Computed values

Crystal	Method	Shortest adsorbate-to-substrate O–Ir bond distance [Å]	Shortest adsorbate-to-substrate C–Ir bond distance [Å]	r(O–C) within the adsorbate [Å]	max. C-C bond length (adsorbate) [Å]
cyclo[CCHCH(O)CHCHCH] adsorbed on Ir(211)	rev-vdW-DF2	1.96	2.11	1.43	1.54